DFT results

ordered Mg$_{0.75}$Zn$_{0.25}$O in Pm$\bar{3}$m, neutral magnesium vacancy, 32 atoms per supercell
functional: PBE
remark: doubtful: the moment doesn't fit the electron count, so bands are partly filled on this k-mesh
total spin moment per cell: 0.961 Bohr magnetons
largest atomic spin magnetic moment: 0.060 Bohr magnetons

Zn3Pb in Pm-3m
functional: r²SCAN
remark: doubtful: it includes the strain energy of another functional's geometry
heat of formation: 0.27 eV per atom

NaC in I4$_1$/acd, (110) slab, 9.5 Å thick film
functional: PBE
E$_{vac}$ − E$_{CBM}$: 1.54 eV

TaPtS$_3$Se in P3m1, substitutional chlorine on the sulfur site (site 2 of 3), 1 out of 12
functional: PW91
remark: doubtful: it includes the strain energy of another functional's geometry
energy of substitution: 0.64 eV

ordered Ge$_{0.5}$Si$_{0.5}$O$_2$ in P$\bar{4}$2$_1$m, (001) slab, 11.1 Å thick film
functional: PBEsol
average nearest-neighbor distance: 1.805 angstrom
film thickness measured between the outermost atomic centers: 9.988 angstrom
closest atom–atom distance: 1.751 angstrom

CrMoN$_2$ in P3m1
functional: PBEsol
DOS near E$_F$ (about ±0.4 eV): 0.557 states/eV per atom

ZrSSe in P$\bar{3}$m1, atomically thin sheet, 3-layer slab
functional: PBE+D3(BJ)
remark: doubtful
valence band maximum below the vacuum level: 5.99 eV

NaAgCl$_2$ in P4/mmm, substitutional sulfur on the chlorine site (next to 4 Ag and 2 Na), 1 out of 16
functional: PBEsol
cell length a: 3.905 angstrom
c-axis lattice parameter: 5.505 angstrom
⟨d⟩ from the doped site to its 6 NNs: 2.574 angstrom
volume change per atom: 1.023 %

Zr$_2$TiN$_3$ in P$\bar{3}$m1, (10$\bar{1}$0) slab, 8.2 Å thick film
functional: PBEsol
average nearest-neighbor distance: 2.081 angstrom
film thickness measured between the outermost atomic centers: 6.986 angstrom
closest atom–atom distance: 1.919 angstrom

ordered Sc$_{0.8}$In$_{0.2}$N in C2/m, (100) slab, 13.8 Å thick film
functional: PBEsol
average nearest-neighbor distance: 2.119 angstrom
film thickness measured between the outermost atomic centers: 12.45 angstrom
closest atom–atom distance: 1.992 angstrom

SnGeSi$_4$N$_8$ in Pm
functional: r²SCAN
calculated largest energy gap near the Fermi level: 3.065 eV
calculated electronic gap between occupied and empty levels: 3.065 eV

ScIn$_3$AlGaN$_6$ in Cm
functional: PBEsol
crystal density: 5.768 g/cc
average nearest-neighbor distance: 1.999 angstrom
cell length a: 12.44 angstrom
lattice parameter b: 3.385 angstrom
c-axis lattice parameter: 8.045 angstrom
conventional unit cell angle β: 104.3 degrees